Computed values

SiH₂Cl adsorbed on Co/Si-terminated CoSi(100) precovered with 0.6 iPr-dad per nm², 1.56 nm² cell, iPr-dad: 1,4-diisopropyl-1,4-diazabutadiene / rev-vdW-DF2 / net Bader charge on the adsorbate -0.10 e / work function change on adsorption 0.07 eV / highest harmonic wavenumber of the adsorbate 2104 cm-1
acetic acid adsorbed on α-cristobalite SiO2(101) with 4.9 Cl per nm², adsorbed as the whole molecule, 0.61 per square nanometre / rev-vdW-DF2//r2SCAN+rVV10 (remark: not checked against measurements) / adsorption energy (negative if bound) -0.35 eV
bare Si(100) showing the p(2×2) buckled-dimer structure, reaction SiCl3* → SiCl2* + Cl* (further dissociation; following Si2Cl6 → SiCl3* + SiCl3*; the grafted Si is bonded to one Si of the surface; SiCl3 = trichlorosilyl), slab model with a 1.18 nm² lateral cell / RPBE//r2SCAN+rVV10 (remark: not checked against measurements) / reaction energy -0.37 eV / reaction energy (to the product, at the best site found) -0.68 eV
the reaction Al(iPr-amd)Cl2* → AlCl2* + iPr-amd* on Al/Cu-terminated η2-CuAl(001) (axes b < c < a), iPr-amd: N,N'-diisopropylacetamidinate / rev-vdW-DF2 (remark: this method missed its lab check) / activation barrier from the adsorbed reactant 0.23 eV / energy of the transition state relative to the gas-phase reactant -1.46 eV
clean Cu(111) + 1.5 H/nm², recoil ejection of H from the surface, individual trajectory of hydrogen recoiling perpendicularly outward from the very top of the slab, initial kinetic energy 2.719 eV, 3 H–Cu bonds to the surface, 0 K, 0.66 nm² cell / r2SCAN molecular dynamics / gain in potential energy (at 2.43 fs) 0.51 eV / gain in potential energy (at 5.37 fs) 1.48 eV / gain in potential energy (at 9.68 fs) 2.23 eV / gain in potential energy (at 15.17 fs) 2.47 eV
WSi2 (I4/mmm), N migration by the interstitial mechanism, at the highest saddle for diffusion in three dimensions, N next to 3 Si / r²SCAN / shortest N-Si distance 1.67 Å / distance of N from the nearest ideal Si site 1.07 Å / length of N's hop 1.81 Å
COOH* on C₂H₅-precovered Ru(101̄5), 5.9 C₂H₅ nm⁻², slab area 1.35 × 10⁻¹⁴ cm² per cell / RPBE//rev-vdW-DF2 (remark: the same calculation in rev-vdW-DF2 missed its lab check on clean surfaces; the layer rearranges into a higher form than its reference, and a lower one may exist; the layer has a lower arrangement that the search missed; the search may have missed a lower arrangement of the layer) / formation energy (against H2O(g), CH4(g) and H2(g)) 2.78 eV / change in adsorption energy from the clean surface (positive if weaker) 1.29 eV
reaction Co(tmeda)(C2H4)Cl* → Co(tmeda)Cl* + C2H4* on Co(0001), tmeda: tetramethylethylenediamine / harmonic transition-state theory on rev-vdW-DF2 (remark: this method missed its lab check on barriers; a bond is so stretched that an adsorbate may be little more than its pieces; only an estimate, as no saddle converged) / log10 of the forward rate constant in s⁻¹ (200 °C) 10.8 / log10 of the forward rate constant in s⁻¹ (300 °C) 11.1 / log10 of the forward rate constant in s⁻¹ (400 °C) 11.3
m-zirconium dioxide, La_Zr–F_O pair, charge +1, spin 1/2, on the O site with 3 Zr at a mean 2.09 Å, about C1 symmetry, nucleus: Zr with 7 O at 2.03 to 2.32 Å, 3.95 Å from the atom with the most spin / HSE06 (remark: a lower, rearranged state exists) / quadrupole coupling eQVzz/h of ⁹¹Zr 25.3 MHz / field-gradient asymmetry η 0.76 / net spin on the atom (in its Voronoi cell) 0.005 electrons / net s spin on the atom (in its PAW sphere) 0.001 electrons / net p spin on the atom (in its PAW sphere) 0.002 electrons / net d spin on the atom (in its PAW sphere) 0.001 electrons
clean Mo(110) + 3.6 Br/nm², recoil ejection of MoBr from the surface, outward-normal kick to the whole MoBr group incl. shared ligands, 10 Mo-Mo and 2 Br-Mo bonds to the surface, Mo 2.07 Å below the highest atom, 0.84 nm² cell, 0 K, single trajectory at 9.744 eV recoil / r2SCAN molecular dynamics / gain in potential energy (at 169.7 fs) 7.75 eV / gain in potential energy (at 229.36 fs) 8.09 eV / gain in potential energy (at 313.36 fs) 8.25 eV
Si-Si bond scission of SiH₃-SiH₃ by water in aqueous solution (silicon cluster model), 6 additional explicit water molecules, pure water, associative mechanism / r2SCAN-D4/SMD//B3LYP-D4 (remark: this method missed its lab check; the change with temperature is unreliable) / log10 of the Eyring rate per bond in s⁻¹ (80 °C, in pure water) -5.3 / log10 of the Eyring rate per bond in s⁻¹ (160 °C, in pure water) -3.4
Pd substituting for one Ti atom 4.2 Å below the (100) surface of TiN / rev-vdW-DF2 / height of Pd above the clean surface's top atoms -4.47 Å / displacement of Pd from the lattice site 0.23 Å / distance from Pd to the nearest N 2.08 Å / distance from Pd to the nearest Ti 2.83 Å / Bader charge of Pd 0.37 e / largest displacement of a host atom 0.25 Å
amorphous indium-zinc oxide (1:1 In:Zn), O atom (bonded to 1 In and 3 Zn; 2.96 Å from the defect) at an O vacancy (charge 0; the missing O was bonded to 4 In; nearest metals In at 1.4 Å, In at 2.0 Å, In at 2.4 Å, In at 2.5 Å and Zn at 3.3 Å) / LAK on r2SCAN geometries (remark: such values missed their lab check; a learned potential made the glass) / quadrupole coupling C_Q of ¹⁷O -1.86 MHz
perovskite BaTiO3 with 2 Bi for Ba and 2 Sc for Ti in 8 formula units, one quasi-random cell, stress-free, space group Cm, pseudocubic axes a ≤ b ≤ c / LDA (remark: not checked against measurements; includes local shifts around the defects) / mean polar displacement of Ti along a 0.041 Å / mean polar displacement of Ti along b 0.041 Å / mean polar displacement of Ti along c 0.214 Å
3C-gallium(III) phosphide, V_P–Si_Ga pair, charge -1, spin 1/2, about C1 symmetry, nucleus: Ga with 3 P at 2.39 to 2.41 Å, with the most spin / HSE06 (remark: a lower, rearranged state exists) / net spin on the atom (in its Voronoi cell) 0.399 electrons / net s spin on the atom (in its PAW sphere) 0.148 electrons / net p spin on the atom (in its PAW sphere) 0.179 electrons / net d spin on the atom (in its PAW sphere) -0.002 electrons
amorphous In-Ga-Zn oxide (In:Ga:Zn = 3:2:1), O atom (neighbours Ga at 1.90 Å (which has 4 O), Ga at 1.95 Å (5 O), In at 2.07 Å (6 O)), defect-free, quenched sample 3, 1 eV broadening, energy scale calibrated to ZnO's measured peak / r2SCAN with half a core hole (remark: such values missed their lab check; a learned potential made the glass) / onset of the O K-edge absorption (where the cross-section reaches 0.25 Mb) 531.99 eV / centroid of the O K-edge absorption (over 528 to 548 eV) 539.37 eV / peak energy of the O K-edge absorption (1st of 4 peaks) 533.7 eV / peak energy of the O K-edge absorption (2nd of 4 peaks) 538.3 eV / peak energy of the O K-edge absorption (3rd of 4 peaks) 540.0 eV / peak energy of the O K-edge absorption (4th of 4 peaks) 544.6 eV
an Al vacancy near the interface of pseudomorphic Al0.25Ga0.75N on GaN(0001), 1.6 Å into the Al0.25Ga0.75N from interface 1, the Ga face, (0001), of GaN against Al0.25Ga0.75N, at a site bonded to 4 N / HISS (remark: one site in one model; the same calculation in HSE06 missed its lab check) / transition level above valence band of GaN (0/-1) 1.71 eV / transition level above valence band of GaN (-1/-2) 2.22 eV / transition level above valence band of GaN (-2/-3) 2.60 eV
antiparallel bilayer of CdI2-type ZnBr2 on ZrSe2 with its upper layer shifted 1/6 of the cell's long diagonal from AbC CbA stacking, ABC notation read from the bottom, anion planes capitalized, common strained lattice, AbC AcB reached at 1/3 / r2SCAN+rVV10 (remark: not checked against measurements) / energy relative to AbC AcB stacking 41.45 meV per unit cell / interlayer spacing between the facing atomic planes 3.542 Å / electrostatic potential step (vacuum above minus below) 113.2 mV
hafnium mononitride (Fm3̄m, No. 225), freestanding 1.8-nm-thick (100)-oriented thin film, 8-layer slab at 300 K, current in the [011] direction / PBEsol + non-self-consistent spin-orbit coupling on rescaled r2SCAN geometries (remark: not checked against measurements) / ballistic conductance per width (Fermi level shifted by -0.2 eV) 22.3 G₀/nm / ballistic conductance per width (Fermi level shifted by -0.1 eV) 22.3 G₀/nm / ballistic conductance per width (Fermi level shifted by +0.1 eV) 22.4 G₀/nm / ballistic conductance per width (Fermi level shifted by +0.2 eV) 22.9 G₀/nm
Hf₂Si₂O₅N₂ in non-crystalline form, reaction Hf-O + HBr → Hf-Br + H-O of one molecule with one Hf-O bond, at one 2.05 Å bond picked for a low transition state, with the attacked Hf bonded to 4 O and 1 N, and the leaving O to 1 Si and 1 Hf at an angle of 139° to the bond / r2SCAN on r2SCAN+rVV10 geometries (remark: the same calculation in r2SCAN+rVV10 missed its lab check on reaction energies; a learned potential made the glass; other bonds change too; the search is unsure in glasses with a metal; the molecule splits at another bond first; the attacked bond doesn't fully break) / reaction energy (from the free gas and the empty glass, negative if favourable) -0.84 eV
gas-phase dissociation V(SMe)4 → V(SMe)3 + SMe / r2SCAN-D4//ωB97X-D3(BJ) (remark: not checked against measurements) / bond dissociation energy at 0 K 2.90 eV
the gas-phase reaction Ti(C5Me5)(OMe)3 → Ti(OMe)3 + C5Me5 / ωB97M-V//PBE0-D3(BJ) (remark: not checked against measurements; unsure, as CCSD(T) disagrees) / Gibbs energy of reaction at 500 K and 1 bar 165 kJ/mol / Gibbs energy of reaction at 700 K and 1 bar 121 kJ/mol
amorphous indium-gallium oxide (2:1 In:Ga), O atom (bonded to 3 In and 1 Ga at 1.97 to 2.41 Å), quenched, defect-free, sample ID 8 / r2SCAN with semicore states (remark: such values missed their lab check; a learned potential made the glass) / quadrupole coupling C_Q of ¹⁷O -2.96 MHz
amorphous indium-gallium oxide (1:2 In:Ga), Ga atom (bonded to 5 O; 2.81 Å from the defect) at an O vacancy holding two H (charge 0; as two H on metals; the missing O was bonded to 1 In and 2 Ga; nearest metals Ga at 2.0 Å, Ga at 2.2 Å, In at 2.3 Å, Ga at 2.8 Å and Ga at 3.5 Å) / LAK on r2SCAN geometries (remark: such values missed their lab check; a learned potential made the glass) / quadrupole coupling C_Q of ⁷¹Ga 10.7 MHz
the reaction CHNH* → CH* + NH* on Al/Ni-terminated NiAl(110) precovered with 5.3 Al(CH3) per nm², 0.94 nm² cell / harmonic transition-state theory on RPBE//rev-vdW-DF2 (remark: an adsorbed state may be short-lived) / log10 of the backward rate constant in s⁻¹ (300 °C, per site at unit coverages) 1.4
amorphous ZrSiO4, one Kr atom, at one cell's bottleneck, in a ring of 1 Zr, 6 Si and 7 O atoms, centred 1.67 Å from the nearest atom of the undisturbed glass, closest contact Kr to O 2.67 Å / transition-state theory on r2SCAN+rVV10 (remark: not checked against measurements; a learned potential made the glass; uncertain by an order of magnitude or more; a real film may be far more permeable) / log10 of the permeability in mol/(m s Pa) (that cell's, dilute gas, 25 °C) -66.6 / log10 of the permeability in mol/(m s Pa) (that cell's, dilute gas, 200 °C) -47.4 / log10 of the permeability in mol/(m s Pa) (that cell's, dilute gas, 400 °C) -37.6 / log10 of the permeability in mol/(m s Pa) (that cell's, dilute gas, 900 °C) -27.8
polar orthorhombic (Pca21) Hf₀.₅Zr₀.₅O₂ with Sc on 12.5% of the cation sites and compensating vacancies on 3.12% of the O sites, (111) epitaxial film, biaxial strain of -2%, alloy modelled by one Hf₁₄Zr₁₄Sc₄O₆₂ SQS, spatially uniform switching via a tetragonal structure / HSE06 on r2SCAN+rVV10 geometries (remark: not checked against measurements; the polar phase is strongly distorted) / switching barrier 14.7 meV per formula unit
a C dangling bond (backed by three Si, a C adatom over a second-layer C) near the interface of SiO2 on the polar faces of 4H-SiC, 0.5 Å into the amorphous SiO2 from interface 1, the Si face, (0001), of 4H-SiC against SiO2, total charge 0, reaction: C• + HF → C-F + H / LC-ωPBE (remark: one path at one site in one model; a route with other bond changes is lower; the released atom ends up bonded, not free; an end point may not be fully relaxed; more than one step, with one saddle converged; not checked against measurements) / energy of the transition state relative to the neutral dangling bond alone and HF in the gas 1.63 eV
freestanding (001)-oriented ZrO₂ thin film 6 cation layers thick, cut from the ferroelectric orthorhombic Pca2_1 phase, polar direction c, 1×2 lateral cell, positive face capped with 2 OH⁻ and negative face with 2 H⁺, 2 In atoms on the Zr sublattice and 1 vacant O site per 53 Å² cell, dopants confined to the outermost cation layer of the negative-polarity face / r2SCAN on r2SCAN+rVV10 geometries (remark: not checked against measurements; sensitive to the arrangement of H) / change on doping in the vacuum-level step (polarization's positive face minus polarization's negative face) -0.09 eV
2H-CdSe (P6₃mc) with Cl substituting for 2.78% of the Se, 4.9×10²⁰ cm⁻³, neutral dopant repeated periodically, cell clamped at the dopant-free r2SCAN+rVV10 lattice, SO coupling ignored / LAK on r2SCAN geometries (remark: not checked against measurements) / shift of the valence band edge on doping (aligned at the host's cores) -0.036 eV / spectral weight kept by the valence band edge 94 % / share of the valence band edge on Cl 0.2 % / shift of the conduction band edge on doping (aligned at the host's cores) -0.075 eV / spectral weight kept by the conduction band edge 99 % / share of the conduction band edge on Cl 1.0 %
amorphous In-Ga-Zn oxide (In:Ga:Zn = 4:1:1), O atom (bonded to 2 In and 1 Zn; 3.80 Å from the defect) at an O vacancy holding two H (charge +2; as one H on metal and a hydroxyl; the missing O was bonded to 4 In; nearest metals In at 2.1 Å, In at 2.3 Å, In at 2.5 Å, In at 2.6 Å and Ga at 3.3 Å) / LAK on r2SCAN geometries (remark: such values missed their lab check; a learned potential made the glass) / quadrupole coupling C_Q of ¹⁷O 3.62 MHz
BiSbTe₃ (P2/m, No. 10), Br_Te defect, site 1e of an ordered alloy, neighbours 2×Sb and 4×Bi, ⟨d⟩ = 3.23 Å, all Δμ = 0 (elemental references) / rev-vdW-DF2 with HSE06 band edges (remark: an unsure finite-size correction; not checked against measurements) / formation energy with Fermi level in mid gap -0.49 eV / most stable charge with Fermi level in mid gap 1 e